Computed values

GGA-PBEsol gives BC2N (P2221) a unit cell dimension a of 3.582 angstrom, a lattice parameter b of 3.632 angstrom, a length of lattice vector c of 3.587 angstrom, a mass per unit volume of 3.475 g/cm³, an average nearest-neighbor distance of 1.547 angstrom and a minimum distance between any two atoms of 1.533 angstrom. r²SCAN predicts that silver boride (AgB) (No. 194) has a unit cell dimension a of 4.340 angstrom, a length of lattice vector c of 3.163 angstrom, a mass per unit volume of 7.638 g/cm³, an average nearest-neighbor distance of 2.044 angstrom and a mean separation ⟨d⟩ between boron and its 2 closest neighbors of 1.582 angstrom.